Simulation summary

At the r²SCAN level, C54 TiSi2 with Sn substituted on Ti sites at the (131) twin boundary (one impurity atom per 0.73 nm², a being the shortest cell edge and c the longest) (remark: not checked against measurements; may depend strongly on the coverage) shows a Rice-Wang change in the work of separation per solute atom (negative if embrittling) (solute at its most stable site on either fracture surface) of -3.11 eV, a change in the work of separation per area (solute at its most stable site on either fracture surface) of -0.68 J/m² and a free-surface segregation energy from a substitutional site in bulk TiSi2 (negative if bound) (solute at its most stable site on either fracture surface) of -3.59 eV.

At the HSE level, interstitial H in amorphous In-Mg-O with an In/Mg atomic ratio of 5/1 (site-averaged over 8 sites (2 In around each), E_F = CBM, vs ½H2) (remark: a learned potential made the glass; not checked against measurements) shows a formation energy (charge -1, counting only the hydride at -1) of 1.51 eV.

According to transition-state theory on r²SCAN+rVV10, the etch step (*O)2SiF(OH) + HF(g) + NH3(g) → (*O)2SiF2 + H2O(g) + NH3(g) (HF replacing OH, with NH3 as the proton's relay) on (0001) face of alpha-quartz SiO2 bearing 9.7 geminal silanols per square nanometer (simulation cell of 1.44 nm²) (remark: this method missed its lab check on barriers; a higher saddle may lie on the way; a proton is already shared or passed in the adsorbed state; the products lie above the transition state; the saddle covers only a later part of the step; the saddle may be that of another motion) has a log10 of the rate constant of crossing the barrier in s⁻¹ (from the adsorbed state, 25 °C) of 1.3, a log10 of the rate constant of crossing the barrier in s⁻¹ (from the adsorbed state, 250 °C) of 6.9 and a log10 of the rate constant of crossing the barrier in s⁻¹ (from the adsorbed state, 600 °C) of 10.0.

According to DD-RSH-CAM, Sc on Li's site in ferroelectric LiTaO3 in R3c has a distance from the Sc atom to its nearest neighbour, O (charge +2) of 2.06 Å, a displacement of the Sc atom from the lattice site (charge +2) of 0.03 Å, a distance from the Sc atom to its nearest neighbour, O (charge +1) of 2.06 Å and a displacement of the Sc atom from the lattice site (charge +1) of 0.10 Å.

According to RPBE on r²SCAN+rVV10 geometries, a wurtzite AlN(0001) capacitor with Ru(0001) electrodes under short-circuit boundary conditions (8 cation planes thick, hcp Ru strained to fit the film, abrupt single-domain model, with 2/3 N added for each outermost cation at its top interface, polarized away from the top interface) (remark: not checked against measurements) has an out-of-plane electric field in the film (negative if it opposes the polarization) of 7.3 MV/cm.

At the r²SCAN level, a Zn atom (bonded to 4 O; to 5 O without the defect; 2.92 Å from the defect) at an O vacancy (charge +2; the missing O was bonded to 2 In and 1 Ga; nearest metals Ga at 2.1 Å, In at 2.4 Å, In at 2.4 Å, Zn at 2.9 Å and In at 3.5 Å) in amorphous oxide with a metal composition of In:Ga:Zn = 10:1:1 (remark: such values missed their lab check; a learned potential made the glass) shows a quadrupole coupling C_Q of ⁶⁷Zn of 17.2 MHz and a field-gradient asymmetry η of 0.60.

At the transition-state theory on r²SCAN+rVV10 level, the reaction Se-Se + H2 → Se-H + H-Se of one molecule with one Se-Se bond in amorphous As2Se3 (at one 2.36 Å bond picked as typical, with the attacked Se bonded to 1 Se and 1 As, and the leaving Se to 1 Se and 1 As at an angle of 97° to the bond) (remark: not checked against measurements; a learned potential made the glass; other bonds change too; no tunnelling or back reaction) shows a log10 of the prefactor in s⁻¹ (including the zero-point term, 900 °C) of 12.0.

According to r²SCAN, aluminum diffusion via vacancies in TiSi in Pnma (on the Si site, paired with a V_Si, axes b < c < a) has a Bader charge of Al (in the lowest state) of 0.28 e, a magnetic moment of Al (in the lowest state) of 0 μB, a relaxation volume (in the lowest state) of 0.5 Å³, a shortest Al-Si distance (in the lowest state) of 2.42 Å and a shortest Al-Ti distance (in the lowest state) of 2.62 Å.

At the rev-vdW-DF2 level, oxygen outdiffusion at the ruthenium (10-10) surface (1.4 O/nm², most stable site at 2.15–4.3 Å depth → most stable site at depth ≤ 2.15 Å) (remark: not checked against measurements; not the effective barrier, as the route passes a lower minimum that would trap the atom) shows an energy of the saddle point relative to the starting site (without zero-point energy) of 1.45 eV.

At the HSE06 on r²SCAN geometries level, a Ga atom (bonded to 4 O; 3.79 Å from the defect) at an O vacancy (charge +2; the missing O was bonded to 1 Ga and 2 Zn; nearest metals Zn at 1.7 Å, Ga at 2.6 Å, Zn at 3.1 Å, Zn at 3.2 Å and Ga at 3.3 Å) in amorphous gallium zinc oxide with an atomic Ga:Zn ratio of 1:2 (remark: such values missed their lab check; a learned potential made the glass) shows a quadrupole coupling C_Q of ⁷¹Ga of -9.8 MHz.

According to G0W0@ωB97X-D3(BJ)//ωB97X-D3(BJ), gaseous HfCp(NMe2)2 (name: (cyclopentadienyl)bis(dimethylamido)hafnium) (remark: not checked against measurements) has a binding energy of occupied level 7 (counted from the highest, with levels of like energy grouped) of 12.7 eV, a binding energy of occupied level 8 (counted from the highest, with levels of like energy grouped) of 13.1 eV, a binding energy of occupied level 9 (counted from the highest, with levels of like energy grouped) of 13.4 eV, a binding energy of occupied level 10 (counted from the highest, with levels of like energy grouped) of 13.7 eV, a binding energy of occupied level 11 (counted from the highest, with levels of like energy grouped) of 14.7 eV and a binding energy of occupied level 12 (counted from the highest, with levels of like energy grouped) of 15.2 eV.

At the ωB97M-V/SMD//B3LYP-D4 level, the aqueous cleavage of the Ge-Se bond of GeH2(OH)-SeGeH3 (a cluster model of GeSe) by HCl (3 further explicit waters, etchant at 1 mol/L, its parts already together, associative path) (remark: this method missed its lab check; no saddle was found, so a constrained structure stands in for it) shows an electronic energy of the first transition state relative to the separated reactants (Ge-Cl forms) of 0.2 kJ/mol.

At the r²SCAN level, the interstitial C-C pair in AlRu in Pm-3m (CsCl structure type, 108 lattice sites, pair separation 5.24 Å, no common host nearest neighbours, both C atoms with 2 Al and 4 Ru nearest neighbours) shows a change in the relaxation volume on pairing of 0.2 Å³, a largest displacement of a host atom of 0.44 Å, a Bader charge of C of -1.53 e and a shortest C-Al distance of 1.92 Å.

According to GGA-PBEsol, the band of the bend of OH bonded to Hf and In (mixed with the Hf-O stretch of OH bonded to Hf and In; the lower in wavenumber of 2 such; one mode per cell) at the reacting site after the step O-H* + HfCl4 → O-HfCl3* + HCl on bixbyite In2O3(111) hydroxylated to 3.4 bridging OH groups per nm² (in-plane cell area of 1.8 nm²) (remark: such values missed their lab check in r2SCAN+rVV10; the product may have lower forms) has a harmonic wavenumber of 533 cm-1.

At the r²SCAN with HSE06 band edges level, interstitial Ar in YAG (Y3Al5O12) in Ia-3d (with the pure elements as reservoirs) (remark: a lower state may be missing; not checked against measurements) shows a formation energy with Fermi level in mid gap of 8.48 eV and a most stable charge with Fermi level in mid gap of 0.00 e.

At the PBEsol ΔSCF on r²SCAN+rVV10 geometries level, a C atom (bonded to H, 2 C and Ru, and to Pd of the surface) of intact adsorbed Ru(EtCp)2 on bare Pd(111) surface (at a coverage of 0.95/nm²) (remark: its lab check passed, but had no case like this; partly dissociated, with a bond stretched by over 18%) shows a core-level C 1s binding energy (from the Fermi level, calibrated to one measured line) of 284.42 eV.

At the r²SCAN level, the hydrogen interstitial neighboring a missing zinc atom in zinc-blende ZnS in F-43m (charge -1, C3v symmetry, local vibrational mode: the highest of 3, mainly a stretch of S-H) shows an isotope shift of the harmonic wavenumber (D in place of the defect's H) of -704.6 cm-1, a harmonic H/D wavenumber ratio (D in place of the defect's H) of 1.392 and an isotope shift of the harmonic wavenumber (³⁴S in place of ³²S at an S 1.36 Å from the defect's H) of -2.2 cm-1.

At the r²SCAN with a full core hole level, an O atom (neighbours Ga at 1.89 Å (which has 4 O), Ga at 1.94 Å (5 O), Zn at 1.99 Å (3 O), Zn at 2.18 Å (4 O); 2.5 Å from the defect) at an O vacancy (charge 0; the missing O was bonded to 1 Ga and 3 Zn; nearest metals Zn at 1.5 Å, Ga at 1.7 Å, Zn at 1.8 Å, Zn at 2.5 Å and Ga at 3.3 Å) in amorphous gallium zinc oxide with an atomic Ga:Zn ratio of 1:1 (broadened by 1 eV, energy scale aligned to the experimental peak of ZnO) (remark: not checked against measurements; a learned potential made the glass) shows a peak cross-section of the O K-edge absorption (1st of 3 peaks) of 1.20 Mb, a peak cross-section of the O K-edge absorption (2nd of 3 peaks) of 0.92 Mb and a peak cross-section of the O K-edge absorption (3rd of 3 peaks) of 0.52 Mb.

At the LAK on r²SCAN geometries level, a Zn atom (neighbours O at 1.91, 1.92 and 2.02 Å; H at 1.74 Å; nearest metal In at 3.12 Å; 1.74 Å from the defect) at an O vacancy with one H 3.8 Å away (charge -1; as H on metal; the missing O was bonded to 3 In and 1 Zn; the metals nearest to the vacant site are Zn at 1.8 Å, In at 1.8 Å, In at 2.2 Å, Zn at 2.9 Å and In at 3.2 Å) in amorphous indium zinc oxide with an atomic In:Zn ratio of 2:1 (remark: such values missed their lab check; a learned potential made the glass; it may ionize in a larger cell; metals trap two of the electrons, and in HSE06 such forms are almost never as stable as charge +1) shows a quadrupole coupling C_Q of ⁶⁷Zn of -20.1 MHz and a field-gradient asymmetry η of 0.67.

According to PBEsol on rescaled r²SCAN geometries, migration of the chlorine interstitial in Au in Fm-3m (remark: not checked against measurements; the small cell strains the interstitial, raising its energy; the small cell strains the saddle, raising its energy; the barrier differs much at the rougher settings that chose the path) has a migration barrier for diffusion in three dimensions (without zero-point energy) of 0.46 eV and a migration barrier for diffusion in three dimensions (with zero-point energy from r2SCAN) of 0.44 eV.

At the GGA-PBEsol level, the band of the antisymmetric W-O stretch of O bonded to Si and three W (the higher in wavenumber of 2 such; one mode per cell) at the reacting site after the step SiMe3(NMe2) → SiMe3* + NMe2* on θ_O = 0.5 ML on W(110), threefold hollow sites, (2×1) (in-plane cell area of 1.1 nm²) (remark: not checked against measurements; the product may have lower forms) shows an infrared intensity (per cell, field normal to the surface) of 0.4 km/mol.

At the r²SCAN+rVV10//rev-vdW-DF2 level, the reaction Si(CH3)(N(C(CH3)(NCH(CH3)2))(CH(CH3)2))* → SiN(C(CH3)(NCH(CH3)2))(CH(CH3)2)* + CH3* on Co(0001) (remark: not checked against measurements; its magnetic state may differ from rev-vdW-DF2's) shows a reaction energy (each species adsorbed separately) of 0.07 eV.

According to HSE, substitutional yttrium on the aluminum site neighboring substitutional yttrium on the aluminum site in wurtzite AlN in P63mc (charge -1, spin 1/2, about Cs symmetry, nucleus: N with 4 Al at 1.87 to 1.94 Å, 3.64 Å from the atom with the most spin) has a principal ¹⁴N hyperfine value (smallest in size) of 20.4 MHz, a principal ¹⁴N hyperfine value (middle in size) of 20.5 MHz, a principal ¹⁴N hyperfine value (largest in size) of 23.5 MHz and a core-polarization part of the isotropic ¹⁴N hyperfine coupling of -0.50 MHz.

According to HSE, a missing nitrogen atom neighboring substitutional manganese on the gallium site in wurtzite GaN (charge +3, spin 2, about Cs symmetry, nucleus: Mn with 3 N at 1.88 to 1.91 Å, part of the defect and with the most spin) (remark: transition-metal guests' couplings missed their lab check; the orbital term is left out, and may be large) has a principal ⁵⁵Mn hyperfine value (smallest in size) of 34.4 MHz, a principal ⁵⁵Mn hyperfine value (middle in size) of 54.5 MHz, a principal ⁵⁵Mn hyperfine value (largest in size) of 99.6 MHz and a core-polarization part of the isotropic ⁵⁵Mn hyperfine coupling of -232 MHz.